r2SCAN ΔSCF on r2SCAN+rVV10 geometries predicts that a C atom (in CF; bonded to F, and to O and Ga of the surface) of reacted CF2 (split into CF (on Ga and O) and F (on Ga and Zn)) on pristine surface of amorphous InGaZnO4 (coverage = 0.86/nm2) (remark: not checked against measurements; one small patch, and a learned potential made the glass; other products may be lower) has an initial-state part of the C 1s shift (relative to C bonded to 2 F in gaseous CF2) of 0.70 eV.